DFT results

vdW-DF3-opt2 predicts that hexagonal ZnAuSc in P-62m (remark: doubtful: it includes the strain energy of another functional's geometry) has an E_f of -0.7 eV/atom.

DFT-HSE06 predicts that orthorhombic Sc3SiSe2 in Immm has an E_f of -1.5 eV/atom.

DFT-r2SCAN predicts that cubic Bi3Ba4LiO12 in Im-3m has an E_f of -2.0 eV/atom.

r2SCAN+SOC predicts that cubic GaAu2Zr in Fm-3m has an E_f of -0.5 eV/atom.

PET-MAD-S 1.6 (machine-learned potential) gives orthorhombic PdRb2SSe in Cmc2_1 an E_f of -1.0 eV/atom.

DFT-r2SCAN predicts that cubic InTi3 in Pm-3m has an E_f of -0.2 eV/atom.

DFT-HSE06 predicts that monoclinic AlGa5N3Sb3 in Cm has an E_f of -0.1 eV/atom.

DFT-r2SCAN gives monoclinic Bi2Ba2O2Te3 in C2/m an E_f of -1.6 eV/atom.